Compound  Symmetry  Theory  Remark  E_form [eV per atom]
AlIrHfCa  #216  PBEsol  -  -0.45
Pt2NbS2Se4  #156  optB88-vdW  doubtful: it includes the strain energy of another functional's geometry  -0.56
Hf3ZrNb2N6  P-6m2  HSE06  doubtful: it includes the strain energy of another functional's geometry  -1.55
ZrGe2CuN  #123  r2SCAN  -  0.12